First-principles data

With the Bethe-Salpeter equation for an X-ray absorption spectrum (on r²SCAN's bands), we obtain for ZnGeP2O8 (space group P3_221) (element: P) a cross-section at the first peak of the P K edge by the Bethe-Salpeter equation of 0.79 Mb. Calculations on GaSiTe (space group R-3m) with r²SCAN+rVV10 yield a magnetic moment of 0.00 μB per atom. Calculations on In3GeO6 (space group Cmc2_1) with phonons alone in r²SCAN, at 300 K yield a mean free path of electrons at 300 K in r2SCAN of 12.1 nm. Calculations on InMgBr3 (space group Pnma) with HSE06 yield a calculated least direct gap of 2.89 eV.